Simulation summary

| crystal | symmetry | method | calculated band gap [eV] |
|---|---|---|---|
| RbLiHfF6 | P312 | HSE06 | 9.48 |